Computed values

pristine (001) facet of C54-type TiSi₂, Si atom (bonded to N and 3 C; one of 2 alike) of intact adsorbed SiMe3(NHSiMe3), adsorbed at a surface density of 0.64 × 10¹⁴ per cm² | r²SCAN on r²SCAN+rVV10 geometries (remark: the thin slab distorts; the surface is metastable, as it has a lower form; a bond of the surface opens; the hole is probably overscreened in this small cell) | final-state partial charge on Si from Bader analysis, including the charge of the core hole 2.19 e | gain in QTAIM electron population of the adsorbate due to the core hole (exaggerates the charge transfer) 0.30
pristine (010) facet of Pnma NiSi (smallest lattice constant b), surface Si atom (bonded to H, 4 Ni and Si; 0.2 Å above the adsorbate-free surface's top heavy atom) beside reacted EtSH (split into C2H5S (on Si) and H (on Si)), adsorbed at a surface density of 0.89 × 10¹⁴ per cm² | r²SCAN on r²SCAN+rVV10 geometries (remark: the thin slab distorts; the surface is metastable, as it has a lower form; other products may be lower) | initial-state Bader charge of Si (no core hole) 0.95 e | final-state partial charge on Si from Bader analysis, including the charge of the core hole 0.03 e
Si-terminated bare CoSi₂(111) surface (outermost trilayer Si-Co-Si), surface Si atom (bonded to H, 3 Co and 3 Si; 0.1 Å below the adsorbate-free surface's top heavy atom) beside reacted SiH3(NiPr2) (split into C6H16NSi (on Co and Si) and H (on Co and Si)), adsorbed at a surface density of 0.91 × 10¹⁴ per cm² | r²SCAN on r²SCAN+rVV10 geometries (remark: other products may be lower) | initial-state Bader charge of Si (no core hole) 0.85 e | final-state partial charge on Si from Bader analysis, including the charge of the core hole -0.26 e
Rh (Fm3̄m), decohesion at a (111) layer of silicon atoms substituting for rhodium, 4.0 Si atoms/nm² (1 per 4 primitive in-plane cells), charge-neutral supercell, cleavage plane between atomic layers 2.19 Å apart, Si in the crystal prior to cleavage | r²SCAN | net Bader charge of silicon 0.68 e | d_min(Si-Rh) 2.647 Å | expansion perpendicular to the sheet -0.02 Å
bare β-Si3N4(0001), surface Si atom (bonded to 3 N, and to C of the adsorbate; 0.2 Å below the adsorbate-free surface's top heavy atom; one of 3 alike) beside reacted AlMe3 (split into Al (on N) and 3 × CH3 (on Si)), coverage 0.67 per nm² | r²SCAN on r²SCAN+rVV10 geometries (remark: the surface is metastable, as it has a lower form; other products may be lower) | initial-state Bader charge of Si (no core hole) 2.98 e | final-state partial charge on Si from Bader analysis, including the charge of the core hole 2.60 e
α-quartz SiO2 (P3221), N on O's site next to interstitial Li, charge 0, atom: Si with 1 N at 1.63 Å, 3 O at 1.63 to 1.69 Å and 1 Li at 2.52 Å, 1.6 Å from the defect | r²SCAN | ground-state partial charge on silicon from Bader analysis 3.18 e | Bader charge difference Δq of Si (defective minus pristine crystal) -0.05 e
Ru(0001), with a quarter layer of O in hcp hollows (2×2), Si atom (bonded to 4 O) of intact adsorbed Si(OEt)4, coverage 0.99 per nm² | r²SCAN on r²SCAN+rVV10 geometries (remark: the hole is probably overscreened in this small cell) | final-state partial charge on Si from Bader analysis, including the charge of the core hole 3.38 e | gain in QTAIM electron population of the adsorbate due to the core hole (exaggerates the charge transfer) 0.35
4H-SiC, substitutional boron impurity at the carbon site next to a substitutional oxygen impurity at the carbon site, 4H polytype, charge +1, on the C site with 4 Si at 1.89 Å and the C site with 4 Si at 1.88 to 1.90 Å, atom: Si with 2 C at 1.83 to 1.84 Å, 1 B at 1.85 Å and 1 O at 2.33 Å, 1.8 Å from the defect | r²SCAN | ground-state partial charge on silicon from Bader analysis 2.42 e | Bader charge difference Δq of Si (defective minus pristine crystal) -0.31 e
bare (100)-oriented silicon surface with asymmetric dimers in a primitive (2×2) pattern, surface Si atom (bonded to 3 Si, and to Al of the adsorbate; 0.2 Å below the adsorbate-free surface's top heavy atom) beside intact adsorbed AlMe2Cl, adsorbed at a surface density of 0.85 × 10¹⁴ per cm² | r²SCAN on r²SCAN+rVV10 geometries (remark: partly dissociated, with a bond stretched by over 18%; at best metastable, as a reacted form is lower) | initial-state Bader charge of Si (no core hole) -0.24 e | final-state partial charge on Si from Bader analysis, including the charge of the core hole -1.46 e
TiAl₃ (I4/mmm), vacancy-mediated silicon diffusion, Al-site substitutional–vacancy pair, vacancy also on the Al site | r²SCAN | Bader atomic charge of silicon in the transition-state configuration -1.71 e | μ(Si) at the transition state 0.0 μB | transition-state relaxation volume -5.2 Å^3 | minimum Si-Al distance at the transition state 2.65 Å | minimum Si-Ti distance at the transition state 2.79 Å
bare non-crystalline InGaZnO₄, Si atom (bonded to 4 Cl, and to O of the surface) of intact adsorbed SiCl4, adsorbed at a surface density of 0.86 × 10¹⁴ per cm² | r²SCAN on r²SCAN+rVV10 geometries (remark: one small patch, and a learned potential made the glass; at best metastable, as a reacted form is lower) | initial-state Bader charge of Si (no core hole) 2.91 e | final-state partial charge on Si from Bader analysis, including the charge of the core hole 2.27 e | gain in QTAIM electron population of the adsorbate due to the core hole (exaggerates the charge transfer) 0.32
bare AlN(10-10), Si atom (bonded to 4 F) of intact adsorbed SiF4, coverage 1.08 per nm² | r²SCAN on r²SCAN+rVV10 geometries (remark: at best metastable, as a reacted form is lower) | initial-state Bader charge of Si (no core hole) 3.27 e
Si₂N₂O (Cmc2₁), substitutional aluminum impurity at the silicon site next to an oxygen vacancy, charge +1, atom: Si with 3 N at 1.65 Å, 2.2 Å from the defect | r²SCAN (remark: the vacancy's electrons may be shared out unevenly) | ground-state partial charge on silicon from Bader analysis 2.94 e | Bader charge difference Δq of Si (defective minus pristine crystal) -0.19 e
hydroxylated monoclinic HfO₂(001) surface (7.6 bridging OH/nm²), Si atom (in C3H9Si; bonded to 3 C, and to O of the surface) of the adsorbed product of the step O-H* + SiMe3(NMe2) → O-SiMe3* + HNMe2, adsorbed at a surface density of 0.95 × 10¹⁴ per cm² | r²SCAN on r²SCAN+rVV10 geometries (remark: the product may have lower forms) | initial-state Bader charge of Si (no core hole) 2.91 e | final-state partial charge on Si from Bader analysis, including the charge of the core hole 2.20 e | gain in QTAIM electron population of the adsorbate due to the core hole (exaggerates the charge transfer) 0.24
zinc-blende SiGe (F4̄3m), substitutional phosphorus impurity at the germanium site next to a hydrogen interstitial defect, an ordered alloy, charge 0, atom: Si with 1 P at 2.31 Å and 3 Ge at 2.40 to 2.42 Å, 2.3 Å from the defect | r²SCAN | ground-state partial charge on silicon from Bader analysis 0.67 e | Bader charge difference Δq of Si (defective minus pristine crystal) 0.32 e
Ti₂AlC (P6₃/mmc), vacancy-mediated silicon diffusion, Al-site substitutional–vacancy pair, vacancy also on the Al site | r²SCAN | Bader charge on Si in the most stable configuration -1.54 e | magnetic moment of Si in the lowest-energy state 0.0 μB | relaxation volume in the lowest-energy state -4.5 Å^3 | d_min(Si-Ti) in the lowest-energy configuration 2.81 Å | d_min(Si-Al) in the lowest-energy configuration 3.03 Å
wurtzite GaN (P6₃mc), substitutional silicon impurity at the nitrogen site, charge -1, atom: Si with 4 Ga at 2.19 to 2.20 Å, part of the defect | r²SCAN | ground-state partial charge on silicon from Bader analysis -0.16 e
bare Mo(110), Si atom (bonded to 2 H, and to 3 Mo of the surface) of intact adsorbed SiH4, coverage 0.89 per nm² | r²SCAN on r²SCAN+rVV10 geometries (remark: partly dissociated, with a bond stretched by over 18%; at best metastable, as a reacted form is lower) | initial-state Bader charge of Si (no core hole) 1.52 e | final-state partial charge on Si from Bader analysis, including the charge of the core hole 0.45 e | gain in QTAIM electron population of the adsorbate due to the core hole (exaggerates the charge transfer) 1.47
OH-terminated amorphous Al₂O₃ (7.2 OH nm⁻²), Si atom (bonded to 2 N and 2 C) of intact adsorbed SiMe2(NMe2)2, adsorbed at a surface density of 0.90 × 10¹⁴ per cm² | r²SCAN on r²SCAN+rVV10 geometries (remark: one small patch, and a learned potential made the glass; the surface is metastable, as it has a lower form) | initial-state Bader charge of Si (no core hole) 2.91 e | final-state partial charge on Si from Bader analysis, including the charge of the core hole 2.30 e | gain in QTAIM electron population of the adsorbate due to the core hole (exaggerates the charge transfer) 0.11
HfSiO₄ (I4₁/amd), substitutional tin impurity at the hafnium site, charge 0, atom: Si with 4 O at 1.62 to 1.63 Å, 3.6 Å from the defect | r²SCAN | ground-state partial charge on silicon from Bader analysis 3.19 e | Bader charge difference Δq of Si (defective minus pristine crystal) 0.00 e
Ta2N (P-31m), Si migration by the vacancy mechanism, on Ta's site, paired with a vacancy of Ta | r²SCAN | Bader charge on Si in the most stable configuration 0.13 e | magnetic moment of Si in the lowest-energy state 0.0 μB | relaxation volume in the lowest-energy state -3.7 Å^3 | d_min(Si-N) in the lowest-energy configuration 1.87 Å
Si interstitial in a-TiN, optimized from starting points in the largest free-volume pockets, avg. over sites | r²SCAN (remark: a learned potential made the glass) | Bader charge of Si at the transition state of the easiest hop 0.44 e | volume of the Bader basin of Si at the easiest hop's saddle 13.7 Å^3 | m_Si at the transition state (TS) of the lowest-barrier hop 0.0 μB | NN distance of Si (saddle point, lowest-barrier hop) 1.80 Å
Mo₂N (I4₁/amd), vacancy-mediated silicon diffusion, Mo-site substitutional–vacancy pair, vacancy also on the Mo site | r²SCAN | Bader charge on Si in the most stable configuration 0.74 e | magnetic moment of Si in the lowest-energy state 0.0 μB | relaxation volume in the lowest-energy state -1.6 Å^3 | d_min(Si-N) in the lowest-energy configuration 1.77 Å
bare Ir(111), Si atom (in C2H6Si; bonded to 2 C, and to 2 Ir of the surface) of the adsorbed product of the step SiMe3* → SiMe2* + Me* (earlier: SiMe3(NMe2) dissociates at its bond to NMe2), coverage 0.98 per nm² | r²SCAN on r²SCAN+rVV10 geometries (remark: the product may have lower forms) | initial-state Bader charge of Si (no core hole) 2.23 e | final-state partial charge on Si from Bader analysis, including the charge of the core hole 0.98 e | gain in QTAIM electron population of the adsorbate due to the core hole (exaggerates the charge transfer) 1.64